First-principles data

When the 237Np Mössbauer effect in cubic Al2Np (Fd-3m, No. 227) is calculated with r²SCAN, the isomer shift against NpAl2 (Np) is 1 mm/s.

When PdS2O5 (Cmcm) is calculated with r2SCAN+rVV10, the electron density of states mass is 4.2 m_e, the effective density of conduction states at 300 K is 2.1e+20 per cm³, the distance to the next conduction band is 0.96 eV, the hole mass is 1.3 m_e, the hole density of states mass is 6.2 m_e and the effective density of valence states at 300 K is 3.9e+20 per cm³.